- CsPd5BiS2 (P4/mmm), wavelength: 633, thickness: 10: r²SCAN+rVV10 C* (CIE L*C*h) 7, solar absorptance αs (flat surface) 54 %, light transmittance τv of a layer of thickness 10 nm under daylight illumination 33 %, width of the energy window where the principal components of Re ε differ in sign 0.24 eV, reflectance difference between polarizations at 633 nm 26 points
- TaVP (Pnma): DFT-r2SCAN solar absorptance αs (flat surface) 39 %, plasmonic figure of merit −ε′/ε″ at 633 nm 0.01, power reflection coefficient at 633 nm 57 %, light transmittance τv of a layer of thickness 10 nm under daylight illumination 21 %, reflectance difference between polarizations at 633 nm 3 points
- SrGaAsO (P63mc): r²SCAN with independent particles and r²SCAN's gap, where absorption reaches 1 per μm optical absorption edge taken at α = 1 μm⁻¹ 1.79 eV
- wurtzite boron arsenide: DFT-r2SCAN net magnetic moment μ 0.00 μ_B/atom